Simulation summary

1. BeMnO2 (space group P-4m2), compare: mixture: LDA LDA equilibrium volume 8.46 Å3/atom, LDA formation energy -2.163 eV per atom, maximum local magnetic moment (LDA) 3.00 μB
2. CsBaBr3 (space group R-3): the Bethe-Salpeter equation (on r²SCAN's bands) S_1 exciton binding energy (BSE) 0.983 eV, first bright exciton energy above S_1 17 meV, offset above S_1 of the lowest singlet exciton that is not optically dark 17 meV